DFT results

HfSe3 (P21/m) (+1.5% uniaxial strain along [010], other dimensions held) was studied in HSE06+D3(BJ), where its calculated minimum direct energy gap equals 1.186 eV, its ΔE vs. the undeformed cell equals 2.188 meV atom⁻¹ and its longitudinal stress in uniaxial tension (+) or compression (−) equals 2.100 GPa.
Li2O (Pnma) (+0.8% uniaxial strain along [100]) was studied in DFT (LDA), where its calculated minimum direct energy gap equals 5.880 eV.
wurtzite CdSe (P63mc) was studied in HSE06@PBE, where its calculated minimum direct energy gap equals 1.388 eV. When it is measured, the band gap is 1.75 eV (n-type).
CsS (Immm) was studied in M06-SX, where its calculated minimum direct energy gap equals 2.759 eV.